Simulation summary

When HfSi31 (I-43m) is calculated with DFT (r2SCAN), the ΔEf is 0.07 eV/atom.
When Tl2WO4 (P-3m1) is calculated with DFT (r2SCAN), the ΔEf is -1.75 eV/atom. Experiment gives Tl2WO4 (phase not stated) a formation enthalpy of -1159 kJ/mol (298 K).
When ScZrAu2 (Pm) is calculated with DFT (r2SCAN), the ΔEf is -0.72 eV/atom.
We ran hybrid DFT (HSE06) on sodium lutetium sulfide (R-3m) and found that its ΔEf is -2.01 eV/atom.